DFT results

| formula | space group | functional | incompressibility [GPa] | experimental value |
|---|---|---|---|---|
| Ba2PdSb2 | C2/m | r²SCAN+rVV10 | 44 | - |
| MgZn₂MnO₄ | I4̄2m, tetragonal | r²SCAN+U | 135 | - |
| Ga₂SbP | I4̄2d, tetragonal | r2SCAN | 68 | - |
| Ca₆IrTe₂ | P6̄2m, hexagonal | r²SCAN+rVV10 | 39 | - |
| BaZnGaGe₂ | I4̄m2, tetragonal | r2SCAN | 55 | - |
| Mg3Rh4Si | I4/mmm | r2SCAN | 157 | - |
| Na₂LiBe₂H₇ | P4̄2₁m, tetragonal | r2SCAN | 28 | - |
| YHfPt₄Ga₂ | P6̄m2, hexagonal | r2SCAN | 162 | - |
| Sr₆IrZn | C2/m, monoclinic | r²SCAN+rVV10 | 16 | - |
| MgPtF₆ | C2/m, monoclinic | r²SCAN+rVV10 | 51 | - |
| Bi₅S₈ | F4̄3m, cubic | r²SCAN+rVV10 | 36 | - |
| Ni5PdPt4 | P4/mmm | r2SCAN | 222 | - |
| Zr₃Ti₄ | P6₃/m, hexagonal | r2SCAN | 105 | - |
| In2HfO5 | Pnma | r2SCAN | 161 | - |
| Y₃AgGa₁₂ | P4/mmm, tetragonal | r2SCAN | 71 | - |
| Sn3O4 | P42/mbc | r2SCAN | 65 | - |
| PdAuZn | Cm | r2SCAN | 154 | - |
| Hf6NiTe2 | P-62m | r2SCAN | 132 | - |
| As2OS2 | P1 | r²SCAN+rVV10 | 20 | - |
| Cs3FeBr5 | I4/mcm | r²SCAN+U+rVV10 | 14 | - |
| Mg₅ZnN₄ | Pmmn, orthorhombic | r2SCAN | 123 | - |
| pyrophyllite dehydroxylate (Al₂Si₄O₁₁) | - | r²SCAN+rVV10 | 57 | - |
| Mg2Zr3Pd3 | P63/mcm | r2SCAN | 114 | - |
| C₂₆H₃₀Cl₂F₂N₄O₂Pd | P1̄, triclinic | r²SCAN+rVV10 | 13 | - |
| Mg2Pd4Ag3 | C2/m | r2SCAN | 121 | - |
| ZnAlBS4 | I-4 | r2SCAN | 69 | - |
| ScZr₂P | Cmcm, orthorhombic | r2SCAN | 103 | - |
| silver nitrate | R3m, rhombohedral | r2SCAN | 43 | AgNO3 (Pbca): bulk modulus = 28.8 GPa |
| CaAgIn₅ | P4/mmm, tetragonal | r2SCAN | 48 | - |
| CoAu₃Zn₄ | P4/mmm, tetragonal | r2SCAN | 135 | - |
| NiCu | Pmmn, orthorhombic | r2SCAN | 191 | - |
| epsilon-Mg₂₃Al₃₀ | - | r2SCAN | 62 | - |